Simulation summary

At the r²SCAN+rVV10 level, the (100) face of HfTeO5 (Cc) (remark: may be polar) shows a surface energy γ of 1.5 J/m².

At the DFT-r2SCAN level, Pd4Cu3Ga2 (P-3m1) shows a computed energy band gap of 0.0 eV.

According to DFT-r2SCAN, a neutral vacancy on the titanium sublattice in TiCoSi (Pnma) (Ti-rich regime) has a formation energy E_f of 3.8 eV.

At the DFT-r2SCAN level, La2Al17 (R-3m) shows a ρ_calc of 3.50 g/cm3, a formation energy ΔEcp relative to the most competing phases of 23 meV per atom, a cohesive energy Ec of 3.81 eV per atom and a D(EF) of 0.49 per eV per atom.

According to r²SCAN+U, Sr16V7MoO32 (P-1) has a maximum local magnetic moment of 0.96 Bohr magnetons, a magnetisation μ0M of 0.00 T and an energy advantage of parallel spin alignment over the best alternative arrangement of -6 meV per magnetic atom.

According to DFT-r2SCAN, the (131) surface of Sr5P8 (C2/m) has a valence band maximum below the vacuum level of 3.9 eV.

At the DFT-r2SCAN level, ZrNiGe (P-62m) shows a modulus of elasticity in shear of 84 GPa and an elastic modulus of 214 GPa.

According to r²SCANh, Bi8GaIr7O32 (P1) (remark: the magnetic order is undecided) has a magnetization M of 0.0 Bohr magnetons per atom.